Simulation summary

Compound & System & Theory & Remark & Result \\
\hline
a-InGaZnO4 (low density, 4.75 g/cc) & O atom (bonded to 1 In, 2 Ga and 1 Zn; to 1 In and 2 Ga without the defect; 3.03 Å from the defect) at an O vacancy (charge +2; the missing O was bonded to 1 In and 2 Ga; nearest metals In at 2.5 Å, Ga at 2.6 Å, Ga at 2.8 Å, Zn at 3.3 Å and Zn at 3.3 Å) & r2SCAN & not checked against measurements; a learned potential made the glass; without the cell's charged background, about 0.2 eV higher per unit of positive charge; with the core hole its sign may differ & initial-state ΔBE(O 1s) vs. the O mean in the defect-free film 0.92 eV; ΔE_B(O 1s, initial state) with respect to the same site in the defect-free cell 0.40 eV \\
LaH(NH2) + H⁺ + 2e⁻ channel in the electron ionization of gas-phase LaH2(NH2) & - & ωB97M-V//ωB97X-D3(BJ) & not checked against measurements & thermodynamic threshold energy at 0 K 16.50 eV \\